HSE06 on r²SCAN geometries predicts that an O atom (bonded to 1 Ga and 3 Zn; to 1 Ga and 2 Zn without the defect; 1.67 Å from the defect) at an O vacancy (charge +2; the missing O was bonded to 1 In and 3 Zn; nearest metals Zn at 2.0 Å, Zn at 2.1 Å, In at 2.3 Å, Zn at 2.6 Å and In at 3.2 Å) in InGaZnO4 (amorphous) (remark: such values missed their lab check; a learned potential made the glass) has an electric quadrupole coupling constant C_Q of the O-17 nucleus of -2.04 MHz.